Calculated properties

Ca2C3 (C2/m); r2SCAN with independent particles and HSE06's gap, where absorption reaches 1 per μm (remark: by direct transitions alone, 0.23 eV above the indirect gap); photon energy at which absorption reaches 1 per μm 2.00 eV
gallium antimonate (P21/c, #14); r2SCAN+rVV10 with independent particles and HSE06's gap, where absorption reaches 1 per μm (remark: 0.68 eV above the gap); photon energy at which absorption reaches 1 per μm 3.84 eV
germanium telluride (Pnma, #62); r2SCAN+rVV10 with independent particles and G0W0's gap, where absorption reaches 1 per μm (remark: by direct transitions alone, 0.65 eV above the indirect gap); photon energy at which absorption reaches 1 per μm 1.32 eV
K2Lu2HfO6 (C2/m), gap: HSE06, wavelength: 589, thickness: 500; r2SCAN+rVV10 with independent particles and HSE06's gap, where absorption reaches 1 per μm (remark: by direct transitions alone, 0.08 eV above the indirect gap); photon energy at which absorption reaches 1 per μm 5.93 eV
GeWO4 (Cc); r2SCAN+D4 with independent particles and r2SCAN+D4's gap, where absorption reaches 1 per μm (remark: by direct transitions alone, 0.77 eV above the indirect gap); photon energy at which absorption reaches 1 per μm 1.99 eV
KCuThSe3 (potassium copper thorium selenide) (Cmcm, #63), gap: HSE06, wavelength: 589, thickness: 500; r2SCAN with independent particles and HSE06's gap, where absorption reaches 1 per μm (remark: by direct transitions alone, 0.44 eV above the indirect gap); photon energy at which absorption reaches 1 per μm 2.96 eV
thoreaulite (SnTa2O6), gap: G0W0, wavelength: 589, thickness: 500; r2SCAN+rVV10 with independent particles and G0W0's gap, where absorption reaches 1 per μm (remark: by direct transitions alone, 0.10 eV above the indirect gap); photon energy at which absorption reaches 1 per μm 3.81 eV
MgTiF6 (R-3); r2SCAN with independent particles and HSE06's gap, where absorption reaches 1 per μm; photon energy at which absorption reaches 1 per μm 7.07 eV
NaGa5Ti2O12 (Pbam); r2SCAN with independent particles and HSE06's gap, where absorption reaches 1 per μm; photon energy at which absorption reaches 1 per μm 4.67 eV
baddeleyite titanium dioxide, gap: G0W0, wavelength: 315, thickness: 500; r2SCAN with independent particles and G0W0's gap, where absorption reaches 1 per μm (remark: by direct transitions alone, 0.04 eV above the indirect gap); photon energy at which absorption reaches 1 per μm 3.86 eV
ordered Cd0.5Zn0.5Se (P3m1, #156); r2SCAN+rVV10 with independent particles and r2SCAN+rVV10's gap, where absorption reaches 1 per μm; photon energy at which absorption reaches 1 per μm 1.29 eV
RbBa2SbS5 (I4/mcm, #140); r2SCAN with independent particles and HSE06's gap, where absorption reaches 1 per μm (remark: 0.43 eV above the gap); photon energy at which absorption reaches 1 per μm 1.95 eV
Zn2SbBF4 (Pna21, #33); r2SCAN+rVV10 with independent particles and HSE06's gap, where absorption reaches 1 per μm; photon energy at which absorption reaches 1 per μm 3.63 eV
K4HgAs2 (potassium mercury arsenide) (R-3m, #166); an independent-particle absorption spectrum (r2SCAN+rVV10, shifted to HSE06's gap) (remark: by direct transitions alone, 0.66 eV above the indirect gap); photon energy at which absorption reaches 1 per μm 2.08 eV
1T-zirconium disulfide; r2SCAN with independent particles and r2SCAN's gap, where absorption reaches 1 per μm (remark: by direct transitions alone, 0.63 eV above the indirect gap); photon energy at which absorption reaches 1 per μm 2.00 eV
Rb3Ga5Al4 (I-4m2); r2SCAN with independent particles and r2SCAN's gap, where absorption reaches 1 per μm (remark: by direct transitions alone, 0.18 eV above the indirect gap); photon energy at which absorption reaches 1 per μm 0.40 eV
Na2AuAs (sodium gold arsenide) (Cmcm, #63); an independent-particle absorption spectrum (r2SCAN, shifted to HSE06's gap); photon energy at which absorption reaches 1 per μm 1.04 eV; electronic permittivity by independent particles 12.32; long-wave birefringence by independent particles 1.622; long-wave refractive index by independent particles 3.51; spread of the onset of absorption between polarisations 0.60 eV; calculated height of the onset of absorption above the band gap 0.24 eV
Sr2AuO3 (strontium gold oxide) (C2/m, #12); r2SCAN with independent particles and r2SCAN's gap, where absorption reaches 1 per μm; photon energy at which absorption reaches 1 per μm 1.63 eV
SrAl2P2 (P63/mmc); r2SCAN with independent particles and HSE06's gap, where absorption reaches 1 per μm (remark: by direct transitions alone, 1.39 eV above the indirect gap); photon energy at which absorption reaches 1 per μm 2.07 eV
Hg3SnF6 (P21/c); r2SCAN with independent particles and HSE06's gap, where absorption reaches 1 per μm (remark: by direct transitions alone, 0.10 eV above the indirect gap); photon energy at which absorption reaches 1 per μm 3.51 eV
Hg3Nb2O2F8 (P1, #1); r2SCAN+rVV10 with independent particles and HSE06's gap, where absorption reaches 1 per μm (remark: by direct transitions alone, 0.02 eV above the indirect gap); photon energy at which absorption reaches 1 per μm 2.50 eV
niobium oxide dichloride (Fddd, #70), gap: HSE06, wavelength: 420, thickness: 500; r2SCAN+rVV10 with independent particles and HSE06's gap, where absorption reaches 1 per μm (remark: by direct transitions alone, 0.15 eV above the indirect gap); photon energy at which absorption reaches 1 per μm 1.98 eV
Li2SiTe3 (Cmc21, #36); r2SCAN+rVV10 with independent particles and r2SCAN+rVV10's gap, where absorption reaches 1 per μm (remark: by direct transitions alone, 0.37 eV above the indirect gap); photon energy at which absorption reaches 1 per μm 1.94 eV
scandium oxybromide (Pmmn, #59), gap: own, wavelength: 589, thickness: 500; r2SCAN+D4 with independent particles and r2SCAN+D4's gap, where absorption reaches 1 per μm (remark: by direct transitions alone, 0.36 eV above the indirect gap); photon energy at which absorption reaches 1 per μm 4.11 eV
TlSbO3 (R-3, #148); r2SCAN with independent particles and r2SCAN's gap, where absorption reaches 1 per μm; photon energy at which absorption reaches 1 per μm 3.04 eV
BaCdTe2 (barium cadmium telluride) (Cmc21, #36); r2SCAN with independent particles and vdW-DF-cx's gap, where absorption reaches 1 per μm; photon energy at which absorption reaches 1 per μm 1.36 eV
ZnP2S3 (P3, #143); r2SCAN+rVV10 with independent particles and HSE06's gap, where absorption reaches 1 per μm (remark: by direct transitions alone, 0.43 eV above the indirect gap); photon energy at which absorption reaches 1 per μm 3.72 eV
GaBP2 (R3m, #160); r2SCAN with independent particles and HSE06's gap, where absorption reaches 1 per μm (remark: by direct transitions alone, 1.62 eV above the indirect gap); photon energy at which absorption reaches 1 per μm 2.78 eV
HgIn2Se2 (mercury indium selenide) (P-6m2, #187); r2SCAN+rVV10 with independent particles and HSE06's gap, where absorption reaches 1 per μm; photon energy at which absorption reaches 1 per μm 1.36 eV
perovskite cesium cadmium fluoride, gap: HSE06, wavelength: 589, thickness: 500; r2SCAN with independent particles and HSE06's gap, where absorption reaches 1 per μm (remark: by direct transitions alone, 1.30 eV above the indirect gap); photon energy at which absorption reaches 1 per μm 6.71 eV
NaInS2 (sodium indium sulfide) (R-3m, #166); r2SCAN+rVV10 with independent particles and r2SCAN+rVV10's gap, where absorption reaches 1 per μm (remark: by direct transitions alone, 0.70 eV above the indirect gap); photon energy at which absorption reaches 1 per μm 2.99 eV
CaTiN2 (calcium titanium nitride) (P4/nmm, #129); r2SCAN+rVV10 with independent particles and HSE06's gap, where absorption reaches 1 per μm; photon energy at which absorption reaches 1 per μm 1.93 eV